First-principles data

Formula  Space group  System  Theory  Remark  Result
corundum (alumina)  -  O<sub>i</sub>-Y<sub>Al</sub> complex, charge +2, spin 1, about C1 symmetry, nucleus: O with 1 O at 1.38 Å, 1 Al at 1.81 Å and 1 Y at 2.37 Å, part of the defect, 3.97 Å from the atom with the most spin  r2SCAN on HSE06 geometries  -  quadrupole coupling eQVzz/h of ¹⁷O -17.2 MHz; net spin on the atom (in its Voronoi cell) 0.288 electrons
monoclinic hafnium oxide  -  Lu<sub>Hf</sub> defect, charge 0, spin 1/2, about C1 symmetry, nucleus: O with 2 Hf at 2.00 to 2.09 Å and 1 Lu at 2.14 Å, 2.86 Å from the atom with the most spin  r2SCAN on HSE06 geometries  a lower, rearranged state exists  quadrupole coupling eQVzz/h of ¹⁷O 1.19 MHz; net spin on the atom (in its Voronoi cell) 0.040 electrons
monoclinic zirconia  P2<sub>1</sub>/c  La<sub>Zr</sub>-Cl<sub>O</sub> complex, charge -1, spin 1/2, on the O site with 3 Zr at a mean 2.09 Å, about C1 symmetry, nucleus: O with 4 Zr at 2.11 to 2.38 Å, 2.13 Å from the atom with the most spin  hybrid DFT (HSE06)  the sign means little, as η is near 1  quadrupole coupling eQVzz/h of ¹⁷O 0.51 MHz; field-gradient asymmetry η 0.90
β-gallium oxide  -  Zn<sub>Ga</sub>-C<sub>O</sub> complex, charge 0, spin 1/2, on the Ga site with 4 O at a mean 1.84 Å and the O site with 3 Ga at a mean 1.87 Å, about C1 symmetry, nucleus: O with 1 Zn at 1.95 Å and 3 Ga at 1.97 to 2.02 Å, 2.92 Å from the atom with the most spin  r2SCAN on HSE06 geometries  -  quadrupole coupling eQVzz/h of ¹⁷O -0.54 MHz; net spin on the atom (in its Voronoi cell) 0.036 electrons
ordered Hf<sub>0.5</sub>Zr<sub>0.5</sub>O<sub>2</sub>  Pc  V<sub>O</sub>-Si<sub>Hf</sub> complex, polar orthorhombic phase, Hf and Zr in alternate (001) planes, charge +1, spin 1/2, on the O site with 2 Hf and 2 Zr at a mean 2.19 Å, about C1 symmetry, nucleus: O with 2 Hf at 2.14 to 2.20 Å and 2 Zr at 2.15 to 2.26 Å, 2.2 Å from the atom with the most spin  r2SCAN on HSE06 geometries  this charge is never the stable one  quadrupole coupling eQVzz/h of ¹⁷O -1.30 MHz; net spin on the atom (in its Voronoi cell) 0.057 electrons
hafnon (hafnium silicate)  -  Ti<sub>Hf</sub>-N<sub>O</sub> complex, charge 0, spin 1/2, about Cs symmetry, nucleus: O with 1 Si at 1.63 Å and 2 Hf at 2.11 to 2.28 Å, 2.86 Å from the atom with the most spin, mean of 2 alike  r2SCAN on HSE06 geometries  the sign means little, as η is near 1  quadrupole coupling eQVzz/h of ¹⁷O 2.53 MHz
alpha-quartz silica  P3<sub>2</sub>21  Cu<sub>i</sub>-C<sub>O</sub> complex, charge +2, spin 1/2, about C1 symmetry, nucleus: O with 2 Si at 1.58 to 1.64 Å, 2.81 Å from the atom with the most spin  r2SCAN on HSE06 geometries  may be spin-contaminated  quadrupole coupling eQVzz/h of ¹⁷O -4.96 MHz; net spin on the atom (in its Voronoi cell) 0.040 electrons
hexagonal germanium dioxide  -  H<sub>i</sub>-Hf<sub>Ge</sub> complex, charge 0, spin 1/2, about C1 symmetry, nucleus: O with 1 H at 0.98 Å, 1 Hf at 2.02 Å and 1 Ge at 2.18 Å, 2.18 Å from the atom with the most spin  r2SCAN on HSE06 geometries  this charge is never the stable one  quadrupole coupling eQVzz/h of ¹⁷O -5.75 MHz; net spin on the atom (in its Voronoi cell) 0.154 electrons